First-principles data

[r2SCAN+rVV10] Al2O2BrCl (space group Amm2): ρ = 3.42 g/cm³, signed distance to the hull of all other phases (positive above) = 41 meV atom⁻¹, cohesive energy (E_coh) = 5.18 eV per atom